Calculated properties

* a Si dangling bond (backed by two Si and one O) with added F near the interface of HfO2 on Si(001), 0.6 Å into the Si from interface 2, the lower (001) face of Si against HfO2: DFT (r2SCAN) (remark: one site in one model; the site was built around H, so may be tight; a lower structure may be missing; not checked against measurements) binding energy of F relative to a free F atom (positive if bound), charge state 0 before and after binding 6.32 eV, F binding energy with respect to the isolated atom, Fermi energy at the valence-band edge of Si (positive if binding is favourable) 6.32 eV, binding energy Eb with respect to a free F atom (EF at Si mid-gap, Eb > 0 if bound) 6.32 eV, fluorine binding energy referenced to the free atom for a Fermi level at the silicon conduction band edge (positive when bound) 6.31 eV
* Si dangling bond (Si_3≡Si•) with added F near the Al2O3/Si(001) interface, 0.9 Å into the Si from interface 1, the upper (001) face of Si against Al2O3: HISS (remark: one site in one model; the site was built around H, so may be tight; a lower structure may be missing; the passivant also bonds to other atoms; not checked against measurements) binding energy of F relative to a free F atom (positive if bound), charge state 0 before and after binding 5.41 eV, F binding energy with respect to the isolated atom, Fermi energy at the valence-band edge of Si (positive if binding is favourable) 5.24 eV, binding energy Eb with respect to a free F atom (EF at Si mid-gap, Eb > 0 if bound) 5.41 eV, fluorine binding energy referenced to the free atom for a Fermi level at the silicon conduction band edge (positive when bound) 4.87 eV
* O vacancy with added F near the amorphous HfO2/amorphous InGaZn4O7 interface, 0.9 Å into the amorphous InGaZn4O7 from interface 2: hybrid DFT (HSE06) (remark: one site in one model; a nearby site is lower; a lower state of another sort isn't counted; a lower structure may be missing; not checked against measurements) E_bind of F (isolated-atom reference, positive = stable against loss of the atom), EF at the amorphous InGaZn4O7 VBM 4.20 eV, detachment energy of fluorine as a free atom when the Fermi level lies at midgap of amorphous InGaZn4O7 5.43 eV
* O vacancy with added F near the interface of SiO2 on Si0.75Ge0.25(001) strained to Si, 1.8 Å into the amorphous SiO2 from interface 1: hybrid DFT (HSE06) (remark: one site in one model; not checked against measurements) binding energy of F relative to a free F atom (positive if bound), charge state 0 before and after binding 4.26 eV, binding energy with respect to free atomic fluorine for a Fermi level at the Si0.75Ge0.25 conduction-band edge (positive means favourable) 4.42 eV
* fluorine-decorated oxygen vacancy close to the a-Al2O3/bixbyite-In2O3(001) interface, 1.2 Å into the amorphous Al2O3 from interface 1: DFT (r2SCAN) (remark: one site in one model; a lower structure may be missing; not checked against measurements) binding energy relative to an isolated F atom (positive when bound) with the Fermi level at the valence band maximum of bixbyite In2O3 4.11 eV, energy cost of removing the bound F as a free atom with EF at mid-gap of bixbyite-phase In2O3 4.94 eV, E_bind(F) (isolated-atom reference, exothermic positive, EF = E_CBM of bixbyite In2O3) 5.77 eV
* O vacancy with added F near the amorphous Al2O3/amorphous InGaZnO4 interface, 1.4 Å into the amorphous Al2O3 from interface 2: HISS (remark: one site in one model; not checked against measurements) binding energy of F relative to a free F atom (positive if bound), charge state +1 before and after binding 7.73 eV
* O vacancy with added F near the amorphous HfO2/amorphous In2O3 interface, 0.0 Å into the amorphous HfO2 from interface 1: DFT (r2SCAN) (remark: one site in one model; a lower structure may be missing; not checked against measurements) E_bind of F (isolated-atom reference, positive = stable against loss of the atom), EF at the amorphous In2O3 VBM 4.05 eV, detachment energy of fluorine as a free atom when the Fermi level lies at midgap of amorphous In2O3 4.61 eV, energy released on binding a free F atom, with the Fermi level at the conduction-band minimum of amorphous In2O3 5.17 eV
* a Si dangling bond (backed by one Ge, one O and one Si) with added F near the interface of HfO2/SiO2 on Si0.5Ge0.5(001) strained to Si, 0.4 Å into the Si0.5Ge0.5 from interface 4, the lower (001) face of Si0.5Ge0.5 against SiO2: HISS (remark: one site in one model; the site was built around H, so may be tight; a lower structure may be missing; not checked against measurements) binding energy of F relative to a free F atom (positive if bound), charge state 0 before and after binding 6.36 eV, energy gain upon attaching an isolated fluorine atom with the electron chemical potential at the VBM of Si0.5Ge0.5 6.36 eV, F binding energy Eb (free-atom reference, positive if bound, EF at Si0.5Ge0.5 midgap) 6.36 eV, binding energy with respect to free atomic fluorine for a Fermi level at the Si0.5Ge0.5 conduction-band edge (positive means favourable) 6.22 eV
* O vacancy with added F near the interface of SiO2 on the polar faces of 4H-SiC, 0.9 Å into the amorphous SiO2 from interface 1, the Si face, (0001), of 4H-SiC against SiO2: DFT (r2SCAN) (remark: one site in one model; not checked against measurements) binding energy of F relative to a free F atom (positive if bound), charge state +1 before and after binding 7.04 eV, binding energy of F relative to a free F atom (positive if bound), charge state 0 before and after binding 4.14 eV, fluorine binding energy referenced to the isolated atom (εF = E_VBM of 4H-SiC, positive if favorable) 6.47 eV, E_bind(F) (isolated-atom reference, exothermic positive, EF at midgap of 4H-SiC) 5.17 eV
* F-decorated Si dangling-bond defect (two Si-Si back bonds, one Si-O back bond) close to the Si(001)-SiO2 interface, 1.3 Å into the Si from interface 1: hybrid DFT (HSE06) (remark: one site in one model; the site was built around H, so may be tight; a lower structure may be missing; not checked against measurements) binding energy of F relative to a free F atom (positive if bound), charge state 0 before and after binding 6.19 eV, F binding energy with respect to the isolated atom, Fermi energy at the valence-band edge of Si (positive if binding is favourable) 5.91 eV, binding energy Eb with respect to a free F atom (EF at Si mid-gap, Eb > 0 if bound) 6.19 eV, fluorine binding energy referenced to the free atom for a Fermi level at the silicon conduction band edge (positive when bound) 6.19 eV
* As DB (neighbors: 2 Ga, 1 In) with F added, close to the interface between Al2O3 and In0.5Ga0.5As(110), 0.6 Å into the In0.5Ga0.5As from interface 1, the upper (110) face of In0.5Ga0.5As against Al2O3: DFT (r2SCAN) (remark: one site in one model; the defect moves or rebonds away from this site; the site was built around H, so may be tight; a lower structure may be missing; the passivant doesn't stay bonded at the defect; not checked against measurements) binding energy of F relative to a free F atom (positive if bound), charge state 0 before and after binding 4.80 eV, binding energy of F relative to a free F atom (positive if bound), charge state -1 before and after binding 4.71 eV, energy gain upon attaching an isolated fluorine atom with the electron chemical potential at the VBM of In0.5Ga0.5As 5.02 eV, F binding energy Eb (free-atom reference, positive if bound, EF at In0.5Ga0.5As midgap) 5.11 eV, binding energy with respect to free atomic fluorine for a Fermi level at the In0.5Ga0.5As conduction-band edge (positive means favourable) 5.21 eV
* O vacancy with added F near the amorphous Al2O3/amorphous InGaZn4O7 interface, 0.7 Å into the amorphous Al2O3 from interface 1: DFT (r2SCAN) (remark: one site in one model; includes a wider rearrangement of the stack; a lower structure may be missing; not checked against measurements) E_bind of F (isolated-atom reference, positive = stable against loss of the atom), EF at the amorphous InGaZn4O7 VBM 3.91 eV, detachment energy of fluorine as a free atom when the Fermi level lies at midgap of amorphous InGaZn4O7 4.57 eV, energy released on binding a free F atom, with the Fermi level at the conduction-band minimum of amorphous InGaZn4O7 5.23 eV
* C on O's site with added F near the interface of amorphous SiO2 on amorphous InGaZnO4 (model 2), 4.0 Å into the amorphous InGaZnO4 from interface 1: hybrid DFT (HSE06) (remark: one site in one model; includes a wider rearrangement of the stack; not checked against measurements) binding energy of F relative to a free F atom (positive if bound), charge state +1 before and after binding 6.24 eV
* an O vacancy with added F near the interface of amorphous HfO2 on amorphous InGa3Zn2O8, 0.7 Å into the amorphous InGa3Zn2O8 from interface 1: hybrid DFT (HSE06) (remark: one site in one model; includes a wider rearrangement of the stack; not checked against measurements) binding energy of F relative to a free F atom (positive if bound), charge state +1 before and after binding 5.40 eV
* O vacancy with added F near the amorphous HfO2/amorphous In3GaZn2O8 interface, 0.0 Å into the amorphous HfO2 from interface 2: hybrid DFT (HSE06) (remark: one site in one model; includes a wider rearrangement of the stack; a lower structure may be missing; not checked against measurements) E_bind of F (isolated-atom reference, positive = stable against loss of the atom), EF at the amorphous In3GaZn2O8 VBM 2.67 eV, detachment energy of fluorine as a free atom when the Fermi level lies at midgap of amorphous In3GaZn2O8 3.81 eV, energy released on binding a free F atom, with the Fermi level at the conduction-band minimum of amorphous In3GaZn2O8 4.94 eV
* O vacancy with added F near the interface of Al2O3 on Al0.25Ga0.75N(0001), 0.8 Å into the amorphous Al2O3 from interface 1, the Ga face, (0001), of Al0.25Ga0.75N against Al2O3: DFT (r2SCAN) (remark: one site in one model; a nearby site is lower; a lower state of another sort isn't counted; a lower structure may be missing; not checked against measurements) energy gain upon attaching an isolated fluorine atom with the electron chemical potential at the VBM of Al0.25Ga0.75N 4.91 eV, F binding energy Eb (free-atom reference, positive if bound, EF at Al0.25Ga0.75N midgap) 6.36 eV